Calculations on an O vacancy with added N near the interface of amorphous Al2O3 on amorphous InGaZn4O7 (0.4 Å into the amorphous Al2O3 from interface 2) with DFT-r2SCAN (remark: one site in one model; a metastable level in HSE06; the same calculation in HSE06 missed its lab check) yield a thermodynamic transition level ε(+1/0) relative to the valence band maximum of amorphous InGaZn4O7 of 0.41 eV and a thermodynamic transition level ε(0/-1) relative to the valence band maximum of amorphous InGaZn4O7 of 0.76 eV.
Calculations on O vacancy near the amorphous HfO2/amorphous InGaZn4O7 interface (distance to interface 1 = 4.0 Å, in a-InGaZn4O7, nearest neighbors 1 × In, 3 × Zn) with DFT-HSE06 (remark: one site in one model; one charge is only metastable; the glass itself may hold the carrier; a nearby site is lower; a lower state of another sort isn't counted; not converged with the cell's size; a lower structure may be missing; this method missed its lab check) yield a thermodynamic transition level ε(+2/+1) relative to the valence band maximum of amorphous InGaZn4O7 of 2.83 eV, an E_CBM(a-InGaZn4O7) − ε(+2/+1) of -0.35 eV, a thermodynamic transition level ε(+2/+1) relative to the valence band maximum of amorphous HfO2 of 2.52 eV and an E_CBM(a-HfO2) − ε(+2/+1) of 3.03 eV.